DFT results

| formula | symmetry | system | theory | remark | result | expt. |
|---|---|---|---|---|---|---|
| rhombohedral Ba1 Nb2 O11 P2 | No. 166 | - | r2SCAN | - | D$_{calc}$ 3.95 g/cc; energy relative to the most stable decomposition products 4 meV atom⁻¹; cohesive energy E$_{c}$ 6.16 eV per atom | - |
| trigonal Li2 N2 Th1 | No. 164 | - | r2SCAN | - | magnetic moment per atom 0.00 μB/atom | - |
| orthorhombic I | - | - | HSE06 | - | theoretical band gap 1.68 eV | band gap = 1.3 eV |
| orthorhombic Ba1 In2 S2 Te2 | No. 22 | - | G0W0@r2SCAN (with r2SCAN's spin-orbit coupling added) | - | theoretical G0W0+SOC direct band gap 2.95 eV; theoretical direct QP gap minus fundamental QP gap (G_0W_0, SOC included) 0.13 eV | - |
| orthorhombic P1 Ta1 Zr1 | No. 62 | - | the RPA on formation and cohesion (on r2SCAN's orbitals) | - | RPA atomization energy per atom 6.88 eV per atom | - |
| pyrochlore Lu2V2O7 | Fd-3m | - | r2SCAN+DMFT on the frontier bands at 600 K, paramagnetic | - | theoretical paramagnetic-state energy gap from dynamical mean-field theory applied to the frontier bands 1.96 eV; persistent local magnetic moment (frontier-band DMFT) 1 μ_B | - |
| monoclinic Hf2 Ni1 Si2 | No. 12 | - | r2SCAN+DMFT at 600 K with a fixed double counting | - | magnetic-ion share of the DMFT DOS at the gap edge where that share is smaller (0 if gapless or if a wide band sets the gap) 0.00 % | - |
| monoclinic Ge1 Li2 O4 Zn1 | No. 7 | - | r2SCAN | - | magnetic moment per atom 0.00 μB/atom | - |
| Ho2O2Te | I4/mmm | - | r2SCAN | - | D$_{calc}$ 8.65 g/cc; energy relative to the most stable decomposition products -113 meV atom⁻¹ | - |
| (111) orthorhombic Ni1 Ta1 V1 surface | No. 38 | spin-unpolarized | r2SCAN | - | E$_{surf}$ 2.96 J m⁻² | - |
| beta-SrCN$_{2}$ | - | - | r2SCAN | - | magnetic moment per atom 0.00 μB/atom | - |
| (121) tetragonal Ag2 B1 Ga1 Se4 surface | No. 82 | - | r2SCAN | - | E$_{surf}$ 0.41 J m⁻² | - |
| orthorhombic O5 W2 | No. 65 | - | HSE06 | - | theoretical band gap 0.00 eV | - |
| monoclinic Ba1 O17 V10 | No. 15 | - | r2SCAN+U | the magnetic order is undecided | magnetic moment per atom 0.36 μB/atom | - |
| (010) monoclinic Cl4 Zr1 surface | No. 13 | - | r2SCAN+rVV10 | - | E$_{surf}$ 0.10 J m⁻² | - |
| W3B2 | P4/mbm | - | r2SCAN | - | mean atomic volume 11.5 Å³ per atom | - |